* gas-phase reaction Ru(chd)(CO)2 + SiH3NHSiH3 → RuH(N(SiH3)2)(chd)(CO)2, second reactant: a molecular model of an imide bridge; surface modeled: silicon nitride; chd: 1,3-cyclohexadiene: ωB97X-D3(BJ) q$_{Hirshfeld}$(Ru) in the first reactant 0.30 e, d(H–N) of the reacting bond in the second reactant 1.01 Å, Mayer bond order (MBO) of the reactive H–N bond in the second reactant 0.91
* the reaction 3 IrCp(CO)2(g) + 10 SiH3Cl(g) → Ir3Si5(s) + 3 CpH(g) + 5 SiCl2(g) + 6 CO(g) + 27/2 H2(g): CCSD(T) with measured sublimation enthalpies and rev-vdW-DF2's formation energy of the solid change in enthalpy on reaction, ΔH, at 298 K 3.98 eV
* Ti-doped polar orthorhombic ZrO$_2$ (Pca2₁) with Ti on 6.25% of cation sites, zero external stress, random alloy modelled by one Zr$_{30}$Ti$_2$O$_{64}$ SQS: DFT (r2SCAN) ⟨ε^S⟩, static relative permittivity 28.4, static dielectric constant along the long a axis at fixed strain 23.1, κ along b (static, fixed strain) 30.6, static dielectric constant along the polar c axis at fixed strain 31.5
* elementary step H$_2$O(ads) + I(ads) → HI(ads) + OH(ads) on tetragonal WSi$_2$(112) with Si termination: harmonic transition-state theory on rev-vdW-DF2 (remark: this method missed its lab check on barriers; a lower minimum lies just before the saddle) log₁₀(k$_1$/s⁻¹), forward step, per site with θ = 1 for each adsorbed reactant, T = 200 °C 10.7, log₁₀(k$_1$/s⁻¹), forward step, per site with θ = 1 for each adsorbed reactant, T = 300 °C 10.9, log₁₀(k$_1$/s⁻¹), forward step, per site with θ = 1 for each adsorbed reactant, T = 400 °C 11.1
* amorphous Al$_2$O$_3$ with 7.2 OH/nm², reaction [C4H12NSi]* + Ru(tmm)(CO)3 → [C4H12NSi]Ru(tmm)(CO)2* + CO (Ru(tmm)(CO)3 = tricarbonyl(trimethylenemethane)ruthenium) at a full inhibitor layer of bis(dimethylamino)dimethylsilane (bound by SiMe2(NMe2)2 + H* → SiC4H12N* + C2H7N; 1.8 per nm²), 1.11 nm² surface unit cell, gas-phase pressure of 10 Pa: transition-state theory on HSE06-D3(BJ)//r2SCAN+rVV10 (remark: not checked against measurements; an unconfirmed saddle; one patch of a glass that a learned potential made; the slab has a lower form; with estimated vibrations) Arrhenius activation energy referenced to the adsorbed state at 250 °C 2.06 eV, log10 of the rate constant from the adsorbed state in s⁻¹ at 250 °C -7.9, log k$_b$ (base 10, backward reaction, s⁻¹) at 250 °C 5.8, lg of the reactive collision probability at the surface at 250 °C -21.0
* gas-phase silyl group transfer between SiH$_2$Cl$_2$ and SiHCl$_3$ producing SiH$_2$ClSiCl$_3$ and HCl: ωB97M-V//ωB97X-D3(BJ) (remark: not checked against measurements) enthalpy change from reactants to products at 298 K 101.2 kJ mol⁻¹, molar Gibbs energy change on reaction at 100 °C and a pressure of 1 bar 105.0 kJ mol⁻¹, molar Gibbs energy change on reaction at 200 °C and a pressure of 1 bar 106.7 kJ mol⁻¹, molar Gibbs energy change on reaction at 300 °C and a pressure of 1 bar 108.3 kJ mol⁻¹, molar Gibbs energy change on reaction at 400 °C and a pressure of 1 bar 110.0 kJ mol⁻¹
* bare (111)-oriented copper surface, ordered monolayer of the phosphonic acid C4H11O3P (R-PO(OH)2 → RPO3* + H2, R = butyl), surface density 5.21 molecules per nm², 2 in each cell: optB88-vdW on rev-vdW-DF2 geometries (remark: this kind of calculation missed its lab check; such changes were mostly too negative; noisy by about 0.05 eV; includes a rearrangement of the surface; without spin, though the layer may be magnetic) Φ$_{coated}$ − Φ$_{uncoated}$ -0.50 eV
* gaseous ZnMe(OSiH3), name: methyl(siloxo)zinc: ωB97M-V//ωB97X-D3(BJ) proportion of O 2p character in the vertically ionised molecular orbital 60 %, proportion of H 1s character in the vertically ionised molecular orbital 32 %, proportion of Si 3p character in the vertically ionised molecular orbital 4 %, RMS radius of the vertically ionized orbital 1.6 Å